Zn2AuPt3 in P4/mmm | r2SCAN meta-GGA | volume-normalized absorption cross section of a small nanosphere in water (400–700 nm): 20 μm²/μm³ | volume-normalized absorption cross section of a small nanosphere in water (700–1350 nm): 5.4 μm²/μm³